{"compound": "Ti-doped Zn₂SnO₄ (P₄₁₂₂) with 3.12% of the Zn sites substituted (7.7×10²⁰ cm⁻³)", "system": "ordered array of neutral impurities, 6 nearest-neighbor O, pure host's r2SCAN lattice, spin-orbit coupling neglected", "method": "LAK on r2SCAN geometries", "remark": "the same calculation in HSE06 missed its lab check", "calculated band gap change of the undoped host at the same electron concentration in a jellium background [eV]": -0.004, "optical gap widening in a charged cell of the undoped host with as many extra electrons and a uniform positive background [eV]": 0.940, "electron optical mass in the jellium-doped pure host at equal carrier density [m_e]": 0.399, "Drude plasma frequency of the pristine host with the same electron concentration and a uniform compensating background [eV]": 1.63}